Task: estimate the PET-OMat-S (machine-learned potential) result for a Ta2VC3(001) slab (space group #71) (14.0 Å film).
Answer: surface energy 2.94 J/m2